First-principles data

1. 4H-SiC (No. 186), Be$_{\mathrm{C}}$ defect, 4H polytype, charge -1, spin 1/2, on the quasi-cubic site of C, about Cs symmetry, nucleus: C with 4 Si at 1.88 to 1.92 Å, 3.08 Å from the atom with the most spin, mean of 2 alike: hybrid DFT (HSE06) principal ¹³C hyperfine value (smallest in size) 19.1 MHz, principal ¹³C hyperfine value (middle in size) 19.3 MHz, principal ¹³C hyperfine value (largest in size) 44.6 MHz, core-polarization part of the isotropic ¹³C hyperfine coupling -9.00 MHz
2. diamond (C), Nb$_{\mathrm{C}}$ defect, charge 0, spin 1/2, about D2d symmetry, nucleus: C with 4 C at 1.54 to 1.56 Å, 2.96 Å from the atom with the most spin, mean of 4 alike: hybrid DFT (HSE06) principal ¹³C hyperfine value (smallest in size) -0.48 MHz, principal ¹³C hyperfine value (middle in size) -2.13 MHz, principal ¹³C hyperfine value (largest in size) -2.14 MHz, core-polarization part of the isotropic ¹³C hyperfine coupling 0.17 MHz